When the (010) surface of Mg₆SSe₅ (space group C2/m) (slab thickness = 5.7 Å) is calculated with GAM, the CBM depth below vacuum is 4.45 eV. We ran HSE12 on the (001) surface of K2UO4 (space group I4/mmm) (19.8 Å film) and found that its CBM depth below vacuum is 0.57 eV. When the (001) surface of KBH4 (space group P42/nmc) (9.8 Å film) is calculated with HISS, the CBM depth below vacuum is 0.60 eV. We ran HSE06 hybrid DFT on the (100) surface of Sr2Ca2SbBiO (space group I4mm) (4.8 Å film) and found that its CBM depth below vacuum is 2.29 eV. We ran r2SCAN meta-GGA on the (100) surface of Ga5PAs4 (space group Imm2) (7.9 Å film) and found that its CBM depth below vacuum is 3.93 eV. When the (010) surface of ordered Mg₀.₅Cd₀.₅O (space group Pmmn) (slab thickness = 9.0 Å) is calculated with OFR2, the CBM depth below vacuum is 3.49 eV. When the (010) surface of In4AlAs3Sb2 (space group Cm) (8.7 Å film) is calculated with r²SCAN+D4, the CBM depth below vacuum is 3.81 eV. When the (010) surface of AgInHfS₃ (space group Cmcm) (slab thickness = 15.0 Å) is calculated with HSE06 hybrid DFT, the CBM depth below vacuum is 4.28 eV. We ran GGA-PBEsol on the (010) surface of RbCaBrI₂ (space group P2₁/m) (slab thickness = 9.2 Å) and found that its CBM depth below vacuum is 2.22 eV. We ran r²SCAN+D3(BJ) on a sheet of VPt₃S₂Se₆ (space group Pm) (1L) and found that its CBM depth below vacuum is 5.19 eV. We ran DFT-LDA on the (110) surface of K₂Li₂SnTe₄ (space group Fmm2) (slab thickness = 17.3 Å) and found that its CBM depth below vacuum is 4.40 eV. When the (11-20) surface of CdHgSSe (space group P3m1) (slab thickness = 6.3 Å) is calculated with DFT-LDA, the CBM depth below vacuum is 4.41 eV. When the (001) surface of CsHg₂GaSe₄ (space group I222) (slab thickness = 13.7 Å) is calculated with DFT-LDA, the CBM depth below vacuum is 4.22 eV. We ran GGA-PBEsol on the (010) surface of Hg₂ZnS₃ (space group Cmc2₁) (slab thickness = 7.0 Å) and found that its CBM depth below vacuum is 4.57 eV. When the (010) surface of InGa₂AlO₆ (space group C2/c) (slab thickness = 9.0 Å) is calculated with sX-LDA, the CBM depth below vacuum is 5.33 eV. When the (11-20) surface of Li₂BaSrSb₂ (space group P-3m1) (slab thickness = 7.2 Å) is calculated with r²SCAN+D3(BJ)-ATM, the CBM depth below vacuum is 2.56 eV. We ran GGA-PBEsol on the (010) surface of KHg₂AlS₄ (space group I222) (slab thickness = 11.2 Å) and found that its CBM depth below vacuum is 4.30 eV. We ran r2SCAN meta-GGA on the (11-20) surface of CsClF₆ (space group R-3) (slab thickness = 7.9 Å) and found that its CBM depth below vacuum is 4.58 eV. We ran optB86b-vdW on a (11-20) film of Mg2PbS3 (about 8 Å thick (on the ordered crystal's own axes)) and found that its CBM depth below vacuum is 3.34 eV. When a sheet of MoTe₂ is calculated with HSE06 hybrid DFT, the CBM depth below vacuum is 3.78 eV. When the (010) surface of Cs₂PdS₂ (space group Immm) (slab thickness = 18.4 Å) is calculated with GGA-PBEsol, the CBM depth below vacuum is 3.12 eV. We ran HSE06 hybrid DFT on the (100) surface of GaAlAsSb (space group Pmm2) (18.8 Å film) and found that its CBM depth below vacuum is 3.93 eV. We ran r2SCAN meta-GGA on the (11-20) surface of GaSiO₃ (space group P-31m) (slab thickness = 9.4 Å) and found that its CBM depth below vacuum is 3.78 eV. We ran LAK on a sheet of CdAt₂ (space group R-3m) (1L) and found that its CBM depth below vacuum is 3.60 eV.